Computed values

1. Ca4Au5Ge3 [P-6m2, #187]: r²SCAN calculated band-gap energy 0.00 eV
2. barium digermanate [Pbam, #55]: HSE atomic volume 12.6 Å³ per atom